compound  space group  system  theory  remark  result
an isolated pair of neutral Si and Cu atoms  -  lowest electronic state found, relative to the separate atoms  scalar-relativistic ωB97M-V  not checked against measurements  interaction energy (0.2 Å apart) 7745.8 eV; interaction energy (0.25 Å apart) 4889.4 eV; interaction energy (0.3 Å apart) 3192.3 eV; interaction energy (0.35 Å apart) 2162.2 eV; interaction energy (0.4 Å apart) 1503.7 eV; interaction energy (0.45 Å apart) 1074.8 eV
zinc-blende indium arsenide  F-43m  substitutional selenium impurity at the arsenic site, BTE-RTA, T = 300 K, q = +1, n_def = 1e20 cm⁻³, carrier-phonon scattering not included  PBEsol (partly with r²SCAN force constants) + T-matrix and Boltzmann transport  the same calculation in r2SCAN missed its lab check on dopants that give free carriers; the defect's scattering is probably a little low; the host's gap nearly or wholly closes in this functional  phonon frequency (below which 50% of the heat is carried) 0.99 THz; phonon mean free path (below which 50% of the heat is carried) 320 nm
nitrogen-containing GeO2 on the (001) surface of germanium  -  Ge atom (bonded to 1 O at 1.78 Å and 3 Ge at 2.44 to 2.49 Å; 0.8 Å into the Ge from the interface) in a stack  PBEsol ΔSCF on HSE06 geometries  atoms' shifts narrowly missed their lab check; one small model of the interface  core-level Ge 2p binding-energy shift (relative to the mean line inside the Ge) 0.45 eV; initial-state part of the Ge 2p shift (relative to the mean line inside the Ge) 0.13 eV; final-state (screening) part of the Ge 2p shift (relative to the mean line inside the Ge) 0.32 eV
Be-substituted ZnO in the rocksalt structure (Be cation-site fraction 16.7%)  -  fully relaxed, single Zn40Be8O48 SQS  DFT-LDA  not checked against measurements  lattice constant a 4.196 Å
polar orthorhombic (Pca21) HfO2  -  (111) film at +2% biaxial strain, lowest unconstrained path found for polarization reversal in 32 formula units  r²SCAN+rVV10  the saddle is unconfirmed  volume per cation site (at the transition state) 33.53 Å³; computed band gap (at the transition state) 4.95 eV
3C-silicon carbide  -  substitutional silver impurity at the silicon site  r²SCAN with HSE06 band edges  a lower state may be missing  highest stable charge 1 e
a 5-atom Al cluster on Cu(100)  -  unreacted with the surface  r²SCAN+rVV10  this method missed its lab check; a larger cell may hold a lower, longer shape  energy of the heaped or upright form less the flat-lying form 0.27 eV
amorphous Ga-Zn oxide (Ga:Zn = 1:5)  -  O atom (bonded to 4 Zn; 3.51 Å from the defect) at an O vacancy holding two H (charge 0; as two H on metals; the missing O was bonded to 4 Zn; nearest metals Zn at 1.7 Å, Zn at 1.8 Å, Zn at 2.8 Å, Zn at 2.9 Å and Zn at 3.7 Å)  HSE06 on r²SCAN geometries  such values missed their lab check; a learned potential made the glass; the sign means little, as η is near 1  quadrupole coupling C_Q of ¹⁷O -2.03 MHz
clean TiN (100) facet  -  reaction RuO4 → RuO3* + O* at a full inhibitor layer of butanethiol (bound by BuSH → C4H9S* + ½ H2; 5.6 per nm²), less one molecule per cell,, 1.78 nm² periodic slab, gas held at 10 Pa  transition-state theory on optB88-vdW//r²SCAN+rVV10  not checked against measurements; from a constrained structure, not a true saddle; its electronic state is in doubt; the adsorbed precursor is ionized, so this holds only at about one per cell; the inhibitors move aside, over an unknown barrier; the reference layer relaxed to a lower form; the top may be a constrained point on the way into the layer; with estimated vibrations  log10 of the net rate per site in s⁻¹, ignoring competing reactions (150 °C) 3.5; log10 of the net rate per site in s⁻¹, ignoring competing reactions (250 °C) 2.9; log10 of the net rate per site in s⁻¹, ignoring competing reactions (350 °C) 2.6
zirconium substituting for titanium at the 180-degree domain wall on (110) in tetragonal PbTiO3  -  a, b lattice-matched to SrTiO3, defect charge 0 e, position (0.5, 0.5, 0.5) in fractions of the non-polar parent unit cell, 1 defect/91 Å² of domain wall  LDA on r²SCAN+rVV10 geometries  not checked against measurements  binding energy to the wall (positive if they attract) 0.098 eV; size of its energy difference between the two domains 0.000 eV
a single Cu adatom on Ta(110) under 1.5% of biaxial tension  -  -  transition-state theory on RPBE with r²SCAN+rVV10's prefactor  not checked against measurements  rate per path of hopping in the easiest direction (25 °C) 1.3e+07 s⁻¹; rate per path of hopping in the easiest direction (100 °C) 1.3e+08 s⁻¹; rate per path of hopping in the easiest direction (250 °C) 1.7e+09 s⁻¹; rate per path of hopping in the easiest direction (400 °C) 7.3e+09 s⁻¹
gas-phase dissociative electron attachment e⁻ + WMe → W⁻ + CH3  -  -  CCSD(T)//ωB97X-D3(BJ)  not checked against measurements  thermochemical threshold energy at 0 K 1.49 eV
reaction HF + In(OH)2(NHIn(OH)2(H2O))(H2O) → In(OH)2(NH2)(H2O) + InF(OH)2(H2O) in water  -  undissociated species, c = 1 mol/L, pure H2O as implicit solvent only  LC-ωPBE-D3(BJ)/SMD//B3LYP-D4  checked against only a few measurements; the continuum hydrates HF too weakly  Gibbs energy of reaction at 25 °C -49.3 kJ/mol
NH2/NH-terminated amorphous Si3N4 (4.3 NH2/nm², 4.3 NH/nm²)  -  reaction [C5H7O2]* + Ru(tmm)(CO)3 → [C5H7O2]Ru(tmm)(CO)2* + CO (Ru(tmm)(CO)3 = tricarbonyl(trimethylenemethane)ruthenium) at a full inhibitor layer of acetylacetone (enol) (bound by Hacac + NH2* → C5H7O2* + NH3; 3.4 per nm²), 1.16 nm² periodic slab, gas held at 10 Pa  transition-state theory on optB88-vdW//r²SCAN+rVV10  not checked against measurements; from a constrained structure, not a true saddle; its edge-sharing tetrahedra may be unusually reactive; one patch of a glass that a learned potential made; the slab has a lower form; with estimated vibrations  Arrhenius activation energy of the reaction from the adsorbed state (250 °C) 1.83 eV; log10 of the rate constant of the reaction from the adsorbed state in s⁻¹ (250 °C) -4.2; log10 of the reverse rate constant in s⁻¹ (250 °C) 5.3; log10 of the reaction probability per collision (250 °C) -16.7
amorphous TiO2 with 4.1 OH per nm²  -  reaction SiMe3(NMe2) → SiMe3* + NMe2* (SiMe3(NMe2) = (dimethylamino)trimethylsilane), 1.46 nm² cell, gas at 10 Pa  transition-state theory on optB88-vdW//r²SCAN+rVV10  r2SCAN+rVV10 missed its lab check on sticking probabilities; one patch of a glass that a learned potential made; the product can fall back, so it assumes a further step that takes 1 s; with estimated vibrations  log10 of the net rate per site in s⁻¹, ignoring competing reactions (150 °C) -0.4; log10 of the net rate per site in s⁻¹, ignoring competing reactions (250 °C) -2.5; log10 of the net rate per site in s⁻¹, ignoring competing reactions (350 °C) -4.4; log10 of the net rate per site in s⁻¹, ignoring competing reactions (450 °C) -5.8
isolated neutral Si–Hg atom pair  -  lowest state found, classical two-body scattering using the repulsive portion of V(R), COM collision energy  scalar-relativistic PBE0  not checked against measurements  momentum-transfer cross section (at 100 eV) 4.11 Å²; momentum-transfer cross section (at 300 eV) 2.57 Å²; momentum-transfer cross section (at 1000 eV) 1.35 Å²; momentum-transfer cross section (at 3000 eV) 0.679 Å²